Calculated properties

Formula  System  Method  Remark  Zr–N interatomic distance [angstrom]  Distance from the zirconium centre to a ligand oxygen atom [angstrom]  Bond angle ∠(N–Zr–O) [°]  O-Zr-O bond angle [°]
gaseous Zr(NMe2)(OH)2⁻  singlet, anion of: (dimethylamido)dihydroxozirconium  ωB97X-D3(BJ)  more diffuse functions might bind the anion more  2.058  1.978  112  136